[DFT (PBEsol)] 2H-WSe2 [P63/mmc], Mo on W's site next to P on Se's site, 2H polytype, at the measured lattice, charge 0, Cs symmetry: average P–W bond length over 2 bonds to the defect P = 2.407 Å